* clean Ru(0001), reaction Hf(NMe2)4 → C8H23HfN4* + H* (by C-H scission; Hf(NMe2)4 = tetrakis(dimethylamido)hafnium) at a full inhibitor layer of 1-hexene (bound by BuCHCH2 → C6H11* + ½ H2; 4.4 per nm²), supercell area of 1.57 nm²: r2SCAN+rVV10 (remark: the inhibitors move aside, over an unknown barrier) q_B(reacting C, TS) from Bader charge analysis 0.25 e, q_B(reacting H, TS) from Bader charge analysis -0.02 e